| Crystal | Symmetry | Case | Functional | Remark | Result |
|---|---|---|---|---|---|
| amorphous In-Ga oxide (In:Ga = 1:1) | - | O atom (bonded to 2 In and 1 Ga; 3.83 Å from the defect) at interstitial H (charge +1; as a hydroxyl; nearest metals In at 2.7 Å, In at 2.7 Å, In at 2.9 Å, Ga at 2.9 Å and In at 3.0 Å) | DFT-r2SCAN | not checked against measurements; a learned potential made the glass; without the cell's charged background, about 0.2 eV higher per unit of positive charge; with the core hole its sign may differ | initial-state O 1s binding energy relative to the average for oxygen in the defect-free film -0.53 eV; O 1s binding energy shift without final-state effects, relative to the same atom in the absence of the defect 0.08 eV |
| one CH4 molecule on free-standing monolayer h-BN with a triangular nine-atom hole (six B and three N) whose 9 rim atoms each carry one H | - | saddle-point configuration for penetration | HSE06-D3(BJ) on r²SCAN+rVV10 geometries | - | calculated zone-center energy gap in a periodic sheet of 96 atoms 5.43 eV |
| 3C-carborundum | F-43m | substitutional lead on the silicon site, uncharged | DFT-r2SCAN | - | Pb–C distance to the 4 nearest C neighbors 2.15 Å; Pb–C bond-stretching force constant (4 nearest C neighbours) 11.5 eV/Å² |
| zirconium (Zr) | P63/mmc | T2-type planar fault (I3) lying on (0001) | LDA on r²SCAN geometries | not checked against measurements | fault energy per unit area 325 mJ/m² |